First-principles data

At the LAK on r2SCAN geometries level, an O atom (bonded to 3 In and 1 Ga; 3.98 Å from the defect) at interstitial H (charge -1; as H on metal; nearest metals Zn at 1.7 Å, In at 1.9 Å, Zn at 2.4 Å, In at 3.1 Å and Ga at 3.5 Å) in amorphous form of InGaZnO$_4$ (remark: such values missed their lab check; a learned potential made the glass; usually not the lowest form at this charge) shows a ¹⁷O C_Q of -2.52 MHz.